{"compound": "HfSSe", "space_group": "#156", "method": "rev-vdW-DF2", "remark": "without LO-TO splitting", "highest phonon wavenumber at q = 0 (without LO–TO splitting) [cm⁻¹]": 294}
{"compound": "Cr3CoPdNi", "space_group": "P4mm", "method": "PET-OMat-S (machine-learned potential)", "remark": "without LO-TO splitting", "highest phonon wavenumber at q = 0 (without LO–TO splitting) [cm⁻¹]": 225}